Task: estimate the r2SCAN result for AsMgO<sub>6</sub>Pt (space group P-31c).
Answer: As quadrupolar coupling constant C<sub>Q</sub> (absolute value) 24.1 MHz, highest As NQR frequency 12.1 MHz, electric field gradient V<sub>zz</sub> at O -11.3 ×10²¹ V/m², EFG asymmetry (O) 0.58, O quadrupolar coupling constant C<sub>Q</sub> (absolute value) 6.98 MHz and highest O NQR frequency 1.98 MHz

Q: What does r2SCAN give for K<sub>2</sub>Pt(CN)<sub>4</sub>Br<sub>2</sub> (space group No. 14)?
A: The Br quadrupolar coupling constant C<sub>Q</sub> (absolute value) is 515 MHz and the highest Br NQR frequency is 258 MHz.

Q: What does r2SCAN give for Sr<sub>3</sub>Al<sub>2</sub>VO<sub>9</sub> (space group No. 164)?
A: The V quadrupolar coupling constant C<sub>Q</sub> (absolute value) is 0.102 MHz and the highest V NQR frequency is 0.022 MHz.

Task: estimate the r2SCAN result for Ti2CoIr2CuGa2 (space group P-4m2).
Answer: Co quadrupolar coupling constant C<sub>Q</sub> (absolute value) 1.52 MHz, highest Co NQR frequency 0.325 MHz, electric field gradient V<sub>zz</sub> at Cu -0.34 ×10²¹ V/m², EFG asymmetry (Cu) 0.00, Cu quadrupolar coupling constant C<sub>Q</sub> (absolute value) 1.79 MHz and highest Cu NQR frequency 0.896 MHz